Formula  Space group  Case  Theory  Tensile Cauchy stress σ at a strain of 1% [GPa]  Tensile Cauchy stress σ at a strain of 2.5% [GPa]  Tensile Cauchy stress σ at a strain of 5% [GPa]  Tensile Cauchy stress σ at a strain of 7.5% [GPa]  Tensile Cauchy stress σ at a strain of 10% [GPa]  Tensile Cauchy stress σ at a strain of 12.5% [GPa]
GaAs  F-43m  ordered alloy formed by replacing 1 out of every 8 As atoms with P, electrically neutral F-43m cell of Ga8As7P, tensile test along [111], fully relaxed apart from the imposed strain  r2SCAN  1.44  3.49  6.64  9.34  11.5  12.9